Within r2SCAN+rVV10, a Cl atom (in Cl2HSi; bonded to Si) of reacted SiHCl3 (split into Cl2HSi (on Al) and Cl (on Al)) on clean Al(111) surface (θ = 0.91 nm⁻²) (remark: other products may be lower) is found to have a bond length Cl-Si of 2.08 Å and a height above the adsorbate-free surface's top heavy atom of 3.5 Å.